Simulation summary

## Al4PbSi (space group R3m)
DFT (PBEsol) results
calculated density: 4.635 g/cm3
average nearest-neighbour interatomic distance: 2.666 angstrom
c: 23.18 angstrom
avg. 1NN shell distance (Al site): 2.828 angstrom

## CoAg3 (space group Pmm2, no. 25), -1.5% [100] uniaxial strain
PET-OMat-S (machine-learned potential) results
volume: 16 Å^3/atom

## AsTaO4 (space group Cmmm, no. 65)
GW (G0W0@PBE) results
calculated energy band gap: 1.6 eV

## Fe5Co2 (space group Fmmm), +1.6% biaxial strain in the (001) plane
MACE-MPA-0 (machine-learned potential) results
E(ε) − E(0): 7.152 meV/atom
mean in-plane stress (negative in compression): 5.908 GPa

## NiInSi (space group I4mm, no. 107)
PW91 results
volume: 17 Å^3/atom

## LaNi2 (space group Fd-3m, no. 227), lattice fixed to that of ZrNi2
r2SCAN+rVV10 results
density of states N(E) averaged over approximately EF ± 0.2 eV: 0.589 states/eV per atom
largest local magnetic moment (spin contribution): 0.000 Bohr magnetons

## NiAs-type chromium(II) telluride (space group P6_3/mmc, no. 194)
LAK results
ΔEf: -0.3 eV per atom

## Li4Tl3GaSe8 (space group R3m, no. 160), lattice fixed to that of Li4In3GaSe8
DFT (PBE) results
average nearest-neighbour interatomic distance: 2.490 angstrom
average Tl-site bond length (4 nearest neighbors): 2.729 angstrom

## Ni7Au (space group P4/mmm), -1.5% biaxial strain in the (001) plane
EAM (force field) results
E(ε) − E(0): 3.170 meV/atom
mean in-plane stress (negative in compression): -3.032 GPa

## ordered SnS1.25Se0.75 (space group P3m1, no. 156), (0001)-plane biaxial strain: +2%
GLLB-SC results
average electron effective mass: 0.37 m₀

## BaCd2S3 (space group Cmmm, no. 65)
PBE+D3 results
volume: 28 Å^3/atom

## CoBrCl, sheet
r2SCAN meta-GGA results
ionization potential (IP): 6.7 eV

## ordered Al1.5Ga0.5O3 (space group R-3, no. 148), (0001)-plane biaxial strain: -2%
DFT (PBEsol) results
E(ε) − E(0): 12.74 meV/atom
mean in-plane stress (negative in compression): -11.45 GPa

## NbWO4 (space group Cmmm), -2.4% biaxial strain in the (100) plane
PET-MAD-S 1.6 (machine-learned potential) results
E(ε) − E(0): 26.57 meV/atom
mean in-plane stress (negative in compression): -16.98 GPa

## Sr2TiPbO6 (space group P4/mmm, no. 123)
DFT (PBE) results
isotropic shear modulus μ (Hill approximation): 75.57 GPa
VRH-averaged elastic modulus E: 190.7 GPa
elastic stiffness c11: 253.9 GPa
elastic stiffness c12: 76.27 GPa
elastic stiffness c13: 72.36 GPa

## Ga3AlAs3Bi (space group Amm2, no. 38)
DFT-LDA results
calculated energy band gap: 0.0 eV